Simulation summary

gaseous Mo(NtBu)2Br2⁻, doublet, anion of: dibromobis(tert-butylimido)molybdenum
functional: ωB97X-D3(BJ)
highest Hirshfeld spin population on one tert-butylimido ligand: 0.01
Hirshfeld spin density on each bromine atom: 0.08

otherwise clean Si(001)-2×1, reaction BH2* → BH* + H* (decomposition of an adsorbed fragment; the group's H moves to a surface Si atom that is three or more bonds from its site, and its B atom bonds to a surface Si atom that is two bonds from its site) at the two atoms of one dimer (Si-BH2 and Ge-H), 2.36 nm² cell
functional: r2SCAN+rVV10
E_ZPE(TS) − E_ZPE(initial state): -0.08 eV

SiCl4 on a clean Si(111) slab with a (2×2) adatom–rest-atom structure, molecularly adsorbed at 0.65 per nm²
functional: r2SCAN+rVV10 in VASP
remark: this method missed its lab check; at best metastable, as a reacted form is lower in r2SCAN+rVV10
adsorption energy, negative when adsorption is favourable: -0.50 eV

(Y, F)-codoped TiO2 in the α-PbO2 structure (1 Y_Ti + 1 F_O in 8 f.u.), most stable configuration found, fully relaxed cell
functional: GGA-PBEsol
remark: the same calculation in r2SCAN+rVV10 missed its lab check; the α-PbO2-type cell is partly reconstructed; these methods wrongly put other TiO2 phases below rutile; the α-PbO2-type cell's phonons weren't tested
ΔE vs. rutile: -28.0 meV per formula unit

wurtzite Zn0.67Mg0.33O with 8.33% Be on the cation sublattice, fully relaxed Zn28Mg16Be4O48 supercell, one special quasi-random structure
functional: r2SCAN meta-GGA
remark: the same calculation in r2SCAN+rVV10 missed its lab check
basal-plane high-frequency permittivity ε_∞,11, 3 ∥ c: 3.54
electronic contribution-only relative permittivity ε_∞,33, 3 ∥ c: 3.60

m-HfO2(001) on a-SiO2, Si atom (bonded to 4 O at 1.59 to 1.69 Å; 5.5 Å from the defect's centre; 1.2 Å into the amorphous SiO2 from the interface) at interstitial H (charge +1; 0.4 Å into the amorphous SiO2 from the interface) in a stack
functional: HSE06 hybrid DFT
remark: one small model of the interface
ground-state intrinsic atomic orbital (IAO) charge on the silicon atom: 1.80 e

a-In-Zn-O (cation ratio In:Zn = 1:3), Zn atom (bonded to 4 O; to 5 O without the defect; 3.18 Å from the defect) at interstitial H (charge -1; as H on metal; nearest metals Zn at 1.6 Å, Zn at 1.9 Å, In at 2.7 Å, Zn at 2.9 Å and Zn at 2.9 Å)
functional: HSE06 on r2SCAN geometries
remark: such values missed their lab check; a learned potential made the glass; usually not the lowest form at this charge; includes a lasting rearrangement of the glass
C_Q (e²qQ/h) of ⁶⁷Zn: 18.2 MHz

O_i near the a-SiO2/a-InGaZnO4 interface, a-InGaZnO4, distance to interface 2: 6.2 Å, bonded neighbors at q = +2: 1 In, 1 O, 1 Zn, at q = -2: 2 Ga, 1 In, 1 Zn
functional: HSE06 hybrid DFT
remark: one site in one model
net spin moment of the cell at charge +2: 0.00 Bohr magnetons
nearest-neighbour distance of the O atom (O–O), q = +2: 1.412 Å
IAO partial charge on O (charge state +2): -0.55 e

HNMe2 adsorbed on hydroxylated hexagonal La2O3(0001), with 10.0 OH per nm², molecularly adsorbed at 0.83 per nm²
functional: rev-vdW-DF2//r2SCAN+rVV10
remark: not checked against measurements; one of several forms of this termination; the surface is metastable, as it has a lower form; a bond of the surface opens
adsorption energy, negative when adsorption is favourable: -0.71 eV

B4C (space group Cm), interstitial Co, with the pure elements as reservoirs
functional: HSE06 hybrid DFT
remark: a lower state may be missing; a hybrid suits this metal reservoir poorly; not checked against measurements
formation energy with the Fermi level at midgap: 3.05 eV
preferred defect charge q with the electron chemical potential at mid-gap: 0.00 e
energy of formation for net charge +2 with the electron chemical potential at the VBM: 0.75 eV
energy of formation for net charge +1 with the electron chemical potential at the VBM: 1.34 eV
energy of formation for net charge 0 with the electron chemical potential at the VBM: 3.05 eV
energy of formation for net charge -1 with the electron chemical potential at the VBM: 5.75 eV

gas-phase reaction PCl2(OH) → PCl2 + OH
functional: r2SCAN-D4//PBE0-D3(BJ)
remark: not checked against measurements
BDE at 298 K: 389.0 kJ mol⁻¹

amorphous TiSi2O6, one H2 molecule, at one cell's bottleneck, in a ring of 1 Ti, 7 Si and 8 O atoms, centred 1.78 Å from the nearest atom of the undisturbed glass, closest contact H to O 2.24 Å, at the transition state
functional: r2SCAN+rVV10
remark: a learned potential made the glass
harmonic wavenumber ν̃ of the highest-frequency guest mode in a rigid glass matrix: 4460 cm^-1
harmonic vibrational frequency of the guest's 2nd highest mode with the glass atoms frozen: 660 cm^-1
harmonic vibrational frequency of the guest's 3rd highest mode with the glass atoms frozen: 510 cm^-1
4th highest harmonic vibrational wavenumber of the guest in the rigid glass: 390 cm^-1
5th highest harmonic vibrational wavenumber of the guest in the rigid glass: 220 cm^-1